First-principles data

Q: What does r2SCAN+rVV10 give for a polar o-phase (Pca21) Hf$_{0.5}$Zr$_{0.5}$O$_{2}$ (101) film with 8 layers of metal ions and vacuum on both sides (polar along c, Hf and Zr alternating plane by plane, strained biaxially to +1.5%, 1 OH⁻ at the positive end and 1 H⁺ at the negative end of the polarization, per 38 Å² cell) (remark: not checked against measurements; sensitive to the arrangement of H)?
A: The vacuum level at the polarization's positive face minus that at its negative face is 1.52 eV.